Calculated properties

We ran ωB97M-V/SMD//B3LYP-D4 on the aqueous cleavage of the Si-O bond of SiH(CH3)2-OSiH3 (a cluster model of a silylated oxide or low-k film) by acid hydrolysis with H3O⁺ (3 further explicit waters, etchant at 1 mol/L, associative path) (remark: this method missed its lab check; the change with temperature is unreliable; probably too high, as the hydronium must stay beside the bond) and found that its largest free energy barrier at 80 °C measured from the reactants or any preceding minimum is 94.4 kJ mol⁻¹, its log10 of the per-bond transition state theory rate in s⁻¹ at 80 °C in 1 M etchant is -1.1, its largest free energy barrier at 160 °C measured from the reactants or any preceding minimum is 108.9 kJ mol⁻¹ and its log10 of the per-bond transition state theory rate in s⁻¹ at 160 °C in 1 M etchant is -0.2.

We ran r2SCAN with a full core hole on an O atom (neighbours Zn at 1.87 Å (which has 3 O), Zn at 1.92 Å (4 O), Zn at 1.92 Å (4 O)) in low-density a-InGaZnO₄ (ρ = 5.24 g/cm³) (no defects, quench #8, broadening = 1 eV, energy calibrated to expt. ZnO peak) (remark: not checked against measurements; a learned potential made the glass) and found that its O K-edge absorption intensity at the top of peak 1 of 4 (as a cross section) is 0.94 Mb, its O K-edge XANES peak height (absolute cross section, 2nd of 4 peaks) is 0.63 Mb, its photoabsorption cross-section σ at the 3rd of 4 O K-edge peaks is 0.63 Mb and its peak absorption cross section σ_peak at the oxygen K edge (4th peak out of 4) is 0.39 Mb.

When the Ru (112̄2)[11̄00] STGB (hcp) (elongated normal to the grain boundary at 0 K with transverse dimensions constrained, 44-site bicrystal of least width 4.7 Å, boundaries separated by 13 Å, 450 eV plane-wave cutoff, strain based on the clean bicrystal's length, positive values tensile) is calculated with r2SCAN (remark: not fully relaxed; a rearranged structure's, as it has already given way in part), the normal stress at 21% strain is 25.0 GPa.

When a C atom (in C6H15O3Ti; bonded to 3 H and C; one of 4 alike) of the adsorbed product of the step O-Ti(OiPr)3* + H2O → O-Ti(OH)(OiPr)2* + iPrOH (earlier: Ti(OiPr)4 binds at O-H and loses OiPr as iPrOH) on non-crystalline Ta₂O₅ carrying 4.7 OH per nm² of surface (adsorption density 0.79 nm⁻²) is calculated with HSE06 ΔSCF on r2SCAN+rVV10 geometries (remark: its lab check passed, but had no case like this; one small patch, and a learned potential made the glass; the surface is metastable, as it has a lower form; the product may have lower forms), the binding energy Eb of the carbon 1s level with respect to the vacuum level of the surface without adsorbates (calibrated to one measured line) is 289.17 eV.